DFT results

a-GaZnO (Ga:Zn = 1:1), O atom (neighbours Ga at 1.86 Å (which has 5 O), Ga at 1.88 Å (4 O), Zn at 2.03 Å (5 O); 3.64 Å from the defect) at interstitial H (charge -1; as H on metal; nearest metals Zn at 1.6 Å, Zn at 1.8 Å, Ga at 3.1 Å, Ga at 3.2 Å and Zn at 3.3 Å) | HSE06 on r2SCAN geometries (remark: such values missed their lab check; a learned potential made the glass; usually not the lowest form at this charge) | nuclear quadrupole coupling constant C_Q of ¹⁷O: 5.04 MHz | quadrupolar asymmetry parameter η_Q: 0.54
a-GaZnO (Ga:Zn = 2:1), O atom (bonded to 3 Ga; 2.46 Å from the defect) at interstitial H (charge -1; as a hydroxyl; nearest metals Ga at 2.4 Å, Ga at 2.6 Å, Ga at 2.8 Å, Ga at 2.9 Å and Ga at 3.1 Å) | LAK on r2SCAN geometries (remark: such values missed their lab check; a learned potential made the glass; metals trap two of the electrons) | nuclear quadrupole coupling constant C_Q of ¹⁷O: 3.91 MHz